Simulation summary

wurtzite gallium nitride (P6_3mc), Bi_Ga defect / DFT-r2SCAN / distance from the Bi atom to its nearest neighbour, N (charge +2): 2.10 Å / displacement of the Bi atom from the lattice site (charge +2): 0.02 Å / distance from the Bi atom to its nearest neighbour, N (charge +1): 2.18 Å / displacement of the Bi atom from the lattice site (charge +1): 0.02 Å / distance from the Bi atom to its nearest neighbour, N (charge 0): 2.24 Å / displacement of the Bi atom from the lattice site (charge 0): 0.06 Å
wurtzite AlN, Bi dopant on an Al site / DD-RSH-CAM / distance from the Bi atom to its nearest neighbour, N (charge +2): 2.06 Å / displacement of the Bi atom from the lattice site (charge +2): 0.01 Å / distance from the Bi atom to its nearest neighbour, N (charge +1): 2.15 Å / displacement of the Bi atom from the lattice site (charge +1): 0.01 Å / distance from the Bi atom to its nearest neighbour, N (charge 0): 2.21 Å / displacement of the Bi atom from the lattice site (charge 0): 0.07 Å
β-silicon nitride (P6_3/m), Bi_Si defect / DFT-HSE06 / distance from the Bi atom to its nearest neighbour, N (charge +1): 2.00 Å / displacement of the Bi atom from the lattice site (charge +1): 0.12 Å / distance from the Bi atom to its nearest neighbour, N (charge -1): 2.13 Å / displacement of the Bi atom from the lattice site (charge -1): 1.84 Å / distance from the Bi atom to its nearest neighbour, N (charge -2): 2.17 Å / displacement of the Bi atom from the lattice site (charge -2): 2.01 Å